Calculated properties

bare 4H-SiC(11-20), recoil ejection of C from the surface, outermost C atom with 3 C-Si bonds to the surface, recoil along the outward surface normal, 1.07 nm² cell, 0 K
functional: r2SCAN molecular dynamics
remark: not checked against measurements
outward kinetic energy left to the C once it has escaped (estimated after a recoil of 10.97 eV): 0.28 eV
outward kinetic energy left to the C once it has escaped (estimated after a recoil of 13.18 eV): 2.94 eV